Computed values

DFT (LDA) run on Ta7SrO9 (P4/mmm) (remark: doubtful: it includes the strain energy of another functional's geometry) finished: formation energy = -2.7 eV/atom
WC run on ZnRuBa2O6 (Fm-3m) (remark: not the ground state; doubtful: it includes the strain energy of another functional's geometry) finished: formation energy = -1.9 eV/atom
DFT (LDA) run on Al3In2AsSb4 (R3m) (remark: doubtful: it includes the strain energy of another functional's geometry) finished: formation energy = -0.2 eV/atom
PET-OMat-S (machine-learned potential) run on In2Ni2Au (I4mm) finished: formation energy = 0.0 eV/atom
revTPSS run on Al6InSb7 (R3) (remark: doubtful: it includes the strain energy of another functional's geometry) finished: formation energy = -0.1 eV/atom
PET-MAD-S 1.6+D3(BJ) (machine-learned potential) run on CsCN (Pmmn) finished: formation energy = -0.4 eV/atom; vs experimental value: CsCN (Pm-3m): formation enthalpy = -121 kJ/mol (298.15 K)
DFT-PBEsol run on Ca2Ta2O7 (P21) finished: formation energy = -3.1 eV/atom
DFT-HSE06 run on Ga2CuNiPd4 (P4/mmm) finished: formation energy = -0.6 eV/atom
MS-PBEl run on ZnFe3 (R-3m), FM state (remark: doubtful: it includes the strain energy of another functional's geometry) finished: formation energy = 0.1 eV/atom
GAM run on GaCuU (P-62m) (remark: doubtful: it relaxed to a cell whose proportions differ from the given one's by over 8%) finished: formation energy = -0.3 eV/atom
DFT-HSE06 run on MoNi2Te6 (C2/m) (remark: not the ground state; doubtful: it includes the strain energy of another functional's geometry) finished: formation energy = -0.2 eV/atom
DFT-PBEsol run on Al5Ag4Ni (P3m1) finished: formation energy = -0.1 eV/atom
BEEF-vdW run on In2CuPd3 (P3m1) (remark: doubtful: it includes the strain energy of another functional's geometry) finished: formation energy = -0.1 eV/atom
r²SCAN+D4 run on C6H6Ga2F2O4 (P-1) finished: formation energy = -0.8 eV/atom
SCAN run on Mo2Ag2CoAl3 (P4mm) (remark: doubtful: it includes the strain energy of another functional's geometry) finished: formation energy = 0.1 eV/atom
PET-MAD-S 1.6 (machine-learned potential) run on Sb2Al5P4As3 (R3m) finished: formation energy = -0.3 eV/atom
SCAN+rVV10 run on Ga2Al3Sb5 (Cm) (remark: doubtful: it includes the strain energy of another functional's geometry) finished: formation energy = -0.2 eV/atom
rVV10 run on Mo3WSSe7 (P3m1) finished: formation energy = -0.6 eV/atom
rev-vdW-DF2 run on ZrPt2Se6 (P-31m) finished: formation energy = -0.6 eV/atom
PET-MAD-S 1.6 (machine-learned potential) run on Al5Mo (P321) finished: formation energy = -0.3 eV/atom
SevenNet-l3i5 (machine-learned potential) run on FePd (Pm-3m) (remark: not the ground state) finished: formation energy = 0.0 eV/atom
DFT-PBEsol run on CoFe6Ge (P4/mmm) finished: formation energy = -0.1 eV/atom
DFT-r2SCAN run on Ag2Sb2MnSe6 (C2), C2 order with 44% unlike pairs finished: formation energy = -0.3 eV/atom
TPSS run on TiSrO3 (I4/m) (remark: doubtful: it includes the strain energy of another functional's geometry) finished: formation energy = -3.0 eV/atom; vs experimental value: TiSrO3 (Pm-3m): formation enthalpy = -398.9 kcal/mol